Simulation summary

compound; symmetry; system; theory; remark; reorganisation energy λ for q = 0, starting at the q = -1 equilibrium geometry [eV]; Huang–Rhys factor in charge state 0, starting from the geometry of charge state -1; effective phonon energy ħΩ in charge state 0, along the 0/-1 configuration coordinate [meV]; reorganisation energy λ for q = -1, starting at the q = 0 equilibrium geometry [eV]; Huang–Rhys factor in charge state -1, starting from the geometry of charge state 0; effective phonon energy ħΩ in charge state -1, along the 0/-1 configuration coordinate [meV]
β-Si3N4; P63/m; N on Si's site, net spin 1 μB at charge 0 and 0 μB at charge -1, in a metastable form at charge 0; HISS; such values missed their lab check; 0.97; 11; 78; 1.02; 11; 87